Computed values

Crystal	Symmetry	Case	Method	Result
BaCdPF	P4/nmm	temperature: 300	Boltzmann equation in r2SCAN	average lattice thermal conductivity at 300 K from the Boltzmann transport equation with r2SCAN 4.29 W/m·K; r2SCAN phonon thermal conductivity κ_ph in the direction of poorest heat conduction at 300 K 2.86 W/m·K; r2SCAN anisotropy ratio (max/min) of the lattice thermal conductivity κ_L at 300 K 1.7; mean phonon Γ/ω (r2SCAN, 300 K) 2.1 %; coherence fraction κ_C/(κ_P + κ_C) at 300 K from r2SCAN BTE calculations 3.19 %
Cu2MgGeO4	P2/m	temperature: 300	Boltzmann equation in r2SCAN	average lattice thermal conductivity at 300 K from the Boltzmann transport equation with r2SCAN 23.76 W/m·K; minimum over directions of the lattice thermal conductivity κ_l at 300 K from r2SCAN Boltzmann transport 13.75 W/m·K; lattice thermal conductivity anisotropy ratio κ_max/κ_min at 300 K (BTE, r2SCAN) 2.86; mean phonon Γ/ω at 300 K (r2SCAN BTE) 1.45 %; coherence fraction κ_C/(κ_P + κ_C) at 300 K from r2SCAN BTE calculations 1.18 %